{"compound": "Sc₂Te₃", "space_group": "Fddd", "system": "under +2.4% shear between [100] and [001]", "method": "HSE06 hybrid DFT", "computed smallest direct gap [eV]": 0.685, "energy relative to the unstrained cell [meV/atom]": 1.539, "shear stress [GPa]": 0.683}
{"compound": "Cs₂CaMn₂Te₄", "space_group": "C2/m", "system": "+1.6% biaxial strain parallel to (010)", "method": "DFT (PBEsol)", "computed smallest direct gap [eV]": 1.171}
{"compound": "C₅H₆N₂O₅", "space_group": "P1̄", "system": "under 2 GPa", "method": "DD-RSH-CAM", "computed smallest direct gap [eV]": 5.143}
{"compound": "Sc₂Al₃BN₆", "space_group": "R3", "system": "biaxially strained by +3% in the (0001) plane, cell otherwise fixed", "method": "r2SCAN meta-GGA", "computed smallest direct gap [eV]": 3.155}
{"compound": "CdHg2Zn2Se5", "space_group": "R3m", "system": "on the lattice of CdHg2Zn2S5", "method": "r2SCAN+D3(BJ)", "computed smallest direct gap [eV]": 0.455}
{"compound": "AgBC₄N₄", "space_group": "P4̄3m", "system": "ε = +1.6% along [001], all other strain components zero", "method": "DD-r2SCANH", "remark": "doubtful: the step to a band edge, which was taken from another method's bands, may not hold here", "computed smallest direct gap [eV]": 8.790}
{"compound": "MgV₂S₄", "space_group": "Pnnm", "method": "HSE06 hybrid DFT", "computed smallest direct gap [eV]": 1.123}
{"compound": "SrHfN₂O₈", "space_group": "P3̄", "method": "HSE06 hybrid DFT", "computed smallest direct gap [eV]": 5.917}